LDA run on K2WO4 [C2/m] finished: calculated band gap = 4.4 eV